Computed values

I3SrTl (space group Cmcm, no. 63) by HSE06 with spin-orbit coupling -> signed inversion gap at the HSE06 level (positive if normal, negative if inverted) 3.84 eV, bandgap calculated using HSE06 with SOC 3.70 eV, HSE06 topological band gap 0.00 eV
In4O9Sc2 (space group P-3c1, no. 165) by HSE06 with spin-orbit coupling -> signed inversion gap at the HSE06 level (positive if normal, negative if inverted) 4.18 eV, bandgap calculated using HSE06 with SOC 4.06 eV, HSE06 topological band gap 0.00 eV
Bi2Te3 (space group R-3m, no. 166) by HSE06 with spin-orbit coupling -> signed inversion gap at the HSE06 level (positive if normal, negative if inverted) -0.73 eV, bandgap calculated using HSE06 with SOC 0.18 eV, HSE06 topological band gap 0.18 eV
GaGeS (space group R-3m, no. 166) by HSE06 with spin-orbit coupling -> signed inversion gap at the HSE06 level (positive if normal, negative if inverted) 0.58 eV, bandgap calculated using HSE06 with SOC 0.58 eV, HSE06 topological band gap 0.00 eV
Au3CsSe2 (space group P-3m1, no. 164) by HSE06 with spin-orbit coupling -> signed inversion gap at the HSE06 level (positive if normal, negative if inverted) 2.50 eV, bandgap calculated using HSE06 with SOC 2.46 eV, HSE06 topological band gap 0.00 eV